| formula | symmetry | case | functional | theoretical band gap [eV] |
|---|---|---|---|---|
| FeCoNi | P3m1 | on the lattice of RuCoNi | v2-sregTM | 0.00 |
| YTa3O9 | Pnma, #62 | - | hybrid DFT (HSE06) | 4.31 |
| CaScMn2Ge2 | P-3m1, #164 | 120° spin spiral | AM05 | 0.00 |
| C18H16N4O2 | P-1, #2 | at p = 4 GPa | optB86b-vdW | 1.44 |